compound & space group & system & functional & remark & result \\
\hline
δ-tripotassium hexafluoroaluminate & - & (001) plane strained biaxially by +2%, remaining dimensions unchanged & LDA & - & calculated VBM–CBM gap 5.84 eV \\
ReO3-type tungstia & - & at 20 gigapascals & GLLB-SC & doubtful & hole effective mass (harmonic mean over directions) 3.247 m_e \\
ZrMoSi & Pnma & +0.75% biaxial strain in the (001) plane & r2SCAN & - & cell parameter a 7.042 Å; cell length b 3.551 Å; unit-cell edge length c 8.182 Å; mass density 6.989 g/cm3; mean nearest-neighbor separation 2.610 Å; smallest first-neighbour distance of zirconium 2.769 Å \\
SnGeSeTe & Pmmm & - & r2SCAN & - & volume 27.2 Å³ per atom \\